At the r²SCAN level, a Sr–Lu defect pair (Sr_Hf–Lu_Hf) in monoclinic HfO2 (space group No. 14) shows a binding energy of the complex (energy cost of separating the pair) for Lu_Hf⁻¹ + Sr_Hf⁻² → (Lu_Hf–Sr_Hf)⁻³ of -0.36 eV.